DFT results

## monoclinic O₂Zr, defect pair of a Sc dopant on a Zr site and a Sc dopant on a Zr site, charge -1, spin 1/2, about C1 symmetry, nucleus: Zr with 7 O at 2.05 to 2.24 Å, 2.24 Å from the atom with the most spin
DD-PBE0 on HSE06 geometries results
remark: this charge is never the stable one; the isotropic part is numerically unsure by about 3 MHz; the isotropic part lacks core polarization
a_iso(⁹¹Zr): 9.02 MHz